{"formula": "Li₂PbGeSe₄", "sg": "I4̄2m, No. 121", "case": "Pb_Se⁰, 32-atom supercell, referenced to the pure elements", "xc": "PBEsol", "formation energy [eV]": 2.27}
{"formula": "ZrTiSnS₆", "case": "Zr_Sn⁰ in a sheet, 36-atom supercell, referenced to the pure elements", "xc": "HSE06", "remark": "doubtful: it includes the strain energy of another functional's geometry", "formation energy [eV]": -4.34}
{"formula": "Hf₂MoPd", "sg": "Fm3̄m, No. 225", "case": "Pd_Mo⁰, 32-atom supercell, referenced to the pure elements", "xc": "PET-MAD-S 1.6 (machine-learned potential)", "formation energy [eV]": -1.56}
{"formula": "AuNiBi", "sg": "F4̄3m, No. 216", "case": "Au_Bi⁰, 24-atom supercell, referenced to the pure elements", "xc": "OFR2", "formation energy [eV]": 0.88}
{"formula": "NbMo3C2N2", "sg": "P-6m2", "case": "neutral C vacancy, 32-atom cell, from the pure elements", "xc": "r2SCAN+D3(BJ)", "formation energy [eV]": 1.92}
{"formula": "Zr2Pt3Si4", "sg": "P21/c", "case": "neutral Si vacancy (11-fold site), 36-atom cell, from the pure elements", "xc": "HSE06", "remark": "doubtful: it includes the strain energy of another functional's geometry", "formation energy [eV]": 1.44}
{"formula": "Pd₂InF₈", "sg": "C2/m, No. 12", "case": "Hᵢ⁰, 33-atom supercell, referenced to the pure elements", "xc": "PBEsol", "formation energy [eV]": -0.76}
{"formula": "Hg₂SSe", "sg": "I4̄2d, No. 122", "case": "V_Hg⁰, 32-atom supercell, referenced to the pure elements", "xc": "LDA", "remark": "doubtful: it includes the strain energy of another functional's geometry", "formation energy [eV]": 2.52}
{"formula": "In₂GaP₃", "sg": "P2₁, No. 4", "case": "V_P⁰ (next to 1 Ga and 3 In), 24-atom supercell, referenced to the pure elements", "xc": "PET-OMat-S+D3(BJ) (machine-learned potential)", "formation energy [eV]": 2.23}
{"formula": "Ta₂MoZn", "sg": "P4/mmm, No. 123", "case": "Zn_Ta⁰, 32-atom supercell, referenced to the pure elements", "xc": "optB88-vdW", "remark": "doubtful: it includes the strain energy of another functional's geometry", "formation energy [eV]": 0.89}
{"formula": "Ni₃CuAl₂", "sg": "Cmmm, No. 65", "case": "V_Al⁰, 36-atom supercell, referenced to the pure elements", "xc": "HSE06", "remark": "doubtful: it includes the strain energy of another functional's geometry", "formation energy [eV]": 2.76}
{"formula": "Sc₅RuPd₄", "sg": "P4/mmm, No. 123", "case": "V_Pd⁰ (site 2 of 2), 40-atom supercell, referenced to the pure elements", "xc": "r2SCAN", "formation energy [eV]": 2.37}
{"formula": "ZrNiGe2", "sg": "P4/nmm", "case": "neutral Zr vacancy, 32-atom cell, from the pure elements", "xc": "r2SCAN", "formation energy [eV]": 3.93}
{"formula": "Zr₃TiSb₂As₂", "sg": "P3m1, No. 156", "case": "Ti_Sb⁰ (next to 3 Ti and 3 Zr), 32-atom supercell, referenced to the pure elements", "xc": "r2SCAN+SOC", "remark": "doubtful: it includes the strain energy of another functional's geometry", "formation energy [eV]": 3.79}
{"formula": "Li₂Cd₂PSb", "sg": "R3m, No. 160", "case": "Li_Cd⁰ (next to 6 Li, 3 P and 1 Sb), 24-atom supercell, referenced to the pure elements", "xc": "HSE06", "remark": "doubtful: it includes the strain energy of another functional's geometry", "formation energy [eV]": -0.37}
{"formula": "MgZr2In", "sg": "I4/mmm", "case": "neutral H interstitial, 32-atom cell, from the pure elements", "xc": "PET-OMAD-S (machine-learned potential)", "formation energy [eV]": -0.78}
{"formula": "Fe₆GaGe", "sg": "P6̄m2, No. 187", "case": "Nᵢ⁰, 24-atom supercell, referenced to the pure elements", "xc": "r2SCAN", "formation energy [eV]": 0.24}
{"formula": "SnGe4", "sg": "C2/m", "case": "neutral Ge vacancy (site 4 of 4), 30-atom cell, Sn-rich", "xc": "r2SCAN+rVV10", "formation energy [eV]": 2.68}
{"formula": "Li2TlMnBr6", "sg": "P-1", "case": "neutral Br vacancy (site 2 of 3), 30-atom cell, from the pure elements", "xc": "PBEsol", "formation energy [eV]": 1.05}
{"formula": "GaAl₄P₄As", "sg": "Cm, No. 8", "case": "Al_P⁰ (site 2 of 4), 30-atom supercell, referenced to the pure elements", "xc": "PBEsol", "formation energy [eV]": 4.40}
{"formula": "Sc₂Mn₃Al", "sg": "R3̄m, No. 166", "case": "V_Al⁰, 24-atom supercell, referenced to the pure elements", "xc": "HSE06", "remark": "doubtful: it includes the strain energy of another functional's geometry", "formation energy [eV]": 2.95}
{"formula": "Mg₅Rh₄Ga₂", "sg": "P1̄, No. 2", "case": "V_Rh⁰ (11-fold site), 33-atom supercell, referenced to the pure elements", "xc": "r2SCAN", "formation energy [eV]": 1.90}
{"formula": "GeSi2", "sg": "I41/amd", "case": "neutral Ge vacancy, 30-atom cell, Ge-rich", "xc": "PET-OMat-S (machine-learned potential)", "formation energy [eV]": 3.47}
{"formula": "T2-Ta₅B₂Si", "sg": "I4/mcm, No. 140", "case": "B_Si⁰, 32-atom supercell, referenced to the pure elements", "xc": "PBEsol", "formation energy [eV]": 1.46}
{"formula": "CaAu", "sg": "Cmcm, No. 63", "case": "V_Ca⁰, supercell of 24 atoms, under gold-rich conditions", "xc": "r2SCAN", "formation energy [eV]": 0.61}
{"formula": "MgPdGa", "sg": "P-6m2", "case": "neutral Ga-on-Pd antisite, 36-atom cell, from the pure elements", "xc": "OFR2", "remark": "doubtful: it includes the strain energy of another functional's geometry", "formation energy [eV]": 1.20}
{"formula": "Nb₂F₅", "sg": "Im3̄m, No. 229", "case": "Nbᵢ⁰, supercell of 42 atoms, under niobium-rich conditions", "xc": "r2SCAN", "formation energy [eV]": 2.29}
{"formula": "Hf₄GaAsN₂", "sg": "P6̄m2, No. 187", "case": "Hfᵢ⁰, 32-atom supercell, referenced to the pure elements", "xc": "PET-MAD-S 1.6 (machine-learned potential)", "formation energy [eV]": 1.77}
{"formula": "Mg₁₄NbGa", "sg": "P6̄m2, No. 187", "case": "Oᵢ⁰, 32-atom supercell, referenced to the pure elements", "xc": "r2SCAN", "formation energy [eV]": -4.67}
{"formula": "VW₃Cr₂B₄", "sg": "C2, No. 5", "case": "Vac_B⁰ (site 1 of 3), 30-atom supercell, referenced to the pure elements", "xc": "HSE06", "remark": "doubtful: it includes the strain energy of another functional's geometry", "formation energy [eV]": 1.69}
{"formula": "Sc₄Ag₂InAl", "sg": "R3̄m, No. 166", "case": "In_Ag⁰, 32-atom supercell, referenced to the pure elements", "xc": "HSE06", "remark": "doubtful: it includes the strain energy of another functional's geometry", "formation energy [eV]": -0.18}
{"formula": "Y₃NiZn₂Al₃", "sg": "P6̄2m, No. 189", "case": "Heᵢ⁰, 27-atom supercell, referenced to the pure elements", "xc": "r2SCAN+rVV10", "formation energy [eV]": 2.13}